Simulation summary

compound; system; theory; remark; QCC C_Q for Zn-67 [MHz]
a-InZnO (In:Zn = 1:5); "Zn atom (bonded to 4 O; 3.89 Å from the defect) at an O vacancy with one H 2.2 Å away (charge -1; as H on metal; the missing O was bonded to 4 Zn; the metals nearest to the vacant site are Zn at 1.6 Å, Zn at 1.6 Å, Zn at 1.9 Å, Zn at 2.3 Å and Zn at 3.4 Å)"; HSE06 on r2SCAN geometries; "such values missed their lab check; a learned potential made the glass; it may ionize in a larger cell; metals trap two of the electrons, and in HSE06 such forms are almost never as stable as charge +1"; 17.8